aluminum monoxide (No. 139) was studied in AFQMC, where its cohesive energy (E_coh) equals 5.757 eV/atom.
Within HISS, magnesium cadmium telluride (MgCd3Te4) (No. 25) is found to have a computed Eg of 2.28 eV.